Calculated properties

formula  space group  system  method  remark  log10 of the vacancy concentration per host atom required to trap 50% of the Cl at 100 °C  log10 of the vacancy concentration per host atom required to trap 50% of the Cl at 400 °C  log10 of the vacancy concentration per host atom required to trap 50% of the Cl at 800 °C
Ag  No. 225  Cl bound to a monovacancy  r2SCAN+rVV10 on rescaled r2SCAN geometries  not checked against measurements  -43.2  -24.3  -15.6